Calculated properties

crystal & system & theory & length of the shortest carbon–hydrogen bond [Å] & C-H bond length (max) [Å] & carbon–boron bond length [Å] & r(C_ads–Hf_surf) [Å] & vertical distance above the highest heavy atom of the adsorbate-free surface [Å] \\
\hline
hydroxylated (-111) surface of monoclinic HfO2 with 2.3 terminal and 2.3 bridging OH groups per nm² & C atom (bonded to 3 H and B, and to Hf of the surface) of intact adsorbed BMe3, adsorption density 0.76 nm⁻² & r2SCAN+rVV10 & 1.09 & 1.11 & 1.62 & 2.90 & 0.9 \\